DFT results

compound	space group	case	method	remark	result
beta-RuP4	P-1, No. 2	-	rev-vdW-DF2	-	maximum phonon frequency without non-analytical term correction (NAC) 511 cm-1; zero-point energy 0.059 eV atom⁻¹; S_vib at 298 K per mole of formula units 95.4 J/(mol K)
one Ar atom on free-standing graphene with a six-atom hole (one ring)	-	-	rev-vdW-DF2 on r²SCAN+rVV10 geometries	r2SCAN+rVV10 missed its lab check on the few such cases measured; partly strain, at r2SCAN+rVV10's lattice constant	transition-state energy ETS for crossing the membrane, relative to the free gas 0.47 eV; permeation barrier from the physisorbed state 0.57 eV
the reaction Co(Cp)* + O* → Co(cyclo[CCHCHCHCH])* + OH* on Co(0001)	-	-	RPBE//rev-vdW-DF2	-	activation energy relative to the separately adsorbed reactants 1.63 eV
Hf silicate Hf-O bond cleavage by HF (Hf(OH)3-OSi(OH)3 cluster, water as solvent)	-	3 added explicit waters, c(etchant) = 1 mol/L, via initial addition of the new group to the metal	PBE0-D3(BJ)/SMD//B3LYP-D4	this method missed its lab check; includes the metal's uptake of water; the metal may hold too few waters; forms with a further bridge, which can be much lower, were left out	Gibbs free energy of the reactant complex relative to the separated reactants at 25 °C -48.7 kJ mol⁻¹; ΔG_TS1 relative to the sum of the isolated reactants (Hf–F bond making, T = 25 °C) 0.7 kJ mol⁻¹; ΔG for forming the first intermediate, with the bond unbroken and a new non-water ligand on the metal, from the separate reactants at 25 °C -73.8 kJ mol⁻¹; Gibbs free energy of TS2 (2 H transfers) relative to the separated reactants at 25 °C -42.5 kJ mol⁻¹; ΔG(separated reactants → Int2) at 25 °C, with the bond still intact and a new ligand other than water on the metal -43.3 kJ mol⁻¹; ΔG(TS3, Hf–O cleavage) vs. separated reactants at 25 °C -19.5 kJ mol⁻¹
O atom elimination from WO2(NH2)2 upon gas-phase electron capture to leave the WO(NH2)2⁻ anion	-	-	PBE0-D3(BJ)//ωB97X-D3(BJ)	not checked against measurements	thermodynamic threshold (T = 0 K) 6.64 eV
ZrN	Fm-3m, No. 225	unsupported Ø 0.78 nm nanowire with [100] axial orientation, made, Zr9N9 per period, 18 atoms in total	PBEsol on rescaled r²SCAN geometries	not checked against measurements	energy per atom relative to the bulk crystal at 0 K 0.779 eV atom⁻¹; excess energy per unit nominal surface area at 0 K 2.04 J/m2
HfZrO4	Pc	vacancy of Hf, polar orthorhombic phase, Hf and Zr in alternate (001) planes, charge -2, atom: O with 1 O at 1.48 Å, 1 Hf at 2.13 Å and 2 Zr at 2.27 to 2.76 Å, 2.1 Å from the defect	PBEsol ΔSCF on r²SCAN geometries	such values missed their lab check	O 1s binding energy shift with respect to the corresponding site in the pristine bulk 1.80 eV; O 1s core-level binding energy shift relative to the average over O sites in the perfect crystal 1.57 eV
zinc-blende InAs	F-43m, No. 216	interstitial hydrogen, 1E20 defects/cc, defect charge +1, free-carrier scattering off	HSE06 (partly with r²SCAN force constants) + T-matrix and Boltzmann transport	the same calculation in r2SCAN missed its lab check on dopants that give free carriers; the defect's scattering is probably a little low; rough, as an atom is too loosely held to be harmonic	mean phonon-defect scattering rate at 0.5 THz (force-constant perturbation only) 0.25 ns⁻¹; mean phonon-defect scattering rate at 1 THz (force-constant perturbation only) 16 ns⁻¹; mean phonon-defect scattering rate at 1.5 THz (force-constant perturbation only) 48 ns⁻¹; mean phonon-defect scattering rate at 2 THz (force-constant perturbation only) 29 ns⁻¹